Within transition-state theory on optB88-vdW//r2SCAN+rVV10, the reaction Hf(NEtMe)4 → HfC12H32N4(H)* (in which the surface's O-H bond parts, with what it took from the surface in brackets; Hf(NEtMe)4 = tetrakis(ethylmethylamido)hafnium) at a full inhibitor layer of (dimethylamino)trimethylsilane (bound by SiMe3(NMe2) + H* → SiC3H9* + C2H7N; 2.5 per nm²), less one molecule per cell, on amorphous HfO2 with 6.7 OH per nm² (1.19 nm² cell, gas at 10 Pa) (remark: not checked against measurements; a product has no bond to the surface, and might desorb; crowded by its periodic images; one patch of a glass that a learned potential made; the product can fall back, so it assumes a further step that takes 1 s; with estimated vibrations) is found to have a log10 of the net rate per site in s⁻¹ at 150 °C, ignoring competing reactions of -4.2, a log10 of the net rate per site in s⁻¹ at 250 °C, ignoring competing reactions of -6.0 and a log10 of the net rate per site in s⁻¹ at 350 °C, ignoring competing reactions of -8.0.